Calculated properties

According to GGA-PBEsol, LiAgFeTe2 (C2/m) (at 6 GPa) (remark: not the ground state) has a (V − V_0)/V_0 of -12.64 %.

According to LDA, SrAs2O6 (P-31m) (at 8 GPa) has a (V − V_0)/V_0 of -5.584 %.

According to GGA-PBE, Ca2 O6 Sn1 Zr1 (P4/mmm) (at 2.5 GPa) has a (V − V_0)/V_0 of -1.563 %.

At the GGA-PBEsol level, gray antimony (Sb) (at 0.5 GPa) shows a (V − V_0)/V_0 of -1.076 %.

According to GGA-PBEsol, matlockite PbFCl (at 4 GPa) has a (V − V_0)/V_0 of -5.694 %.

According to GGA-PBEsol, TaPbSe2 (P-6m2) (at 3 GPa) has a (V − V_0)/V_0 of -3.913 %.

According to GGA-PBE, Mg1 O2 Zn1 (P3m1) (at 5 GPa) has a (V − V_0)/V_0 of -3.716 %.

According to r²SCAN, Au2 In3 Pd1 (R3m) (at 2 GPa) has a (V − V_0)/V_0 of -2.131 %.